Calculated properties

amorphous InGaZnO4, Zn atom (bonded to 4 O; 3.68 Å from the defect) at interstitial H (charge +1; as a hydroxyl; nearest metals Ga at 2.4 Å, In at 2.5 Å, In at 2.7 Å, In at 2.9 Å and In at 3.0 Å) by LAK on r²SCAN geometries (remark: such values missed their lab check; a learned potential made the glass) → QCC C_Q for Zn-67 34.6 MHz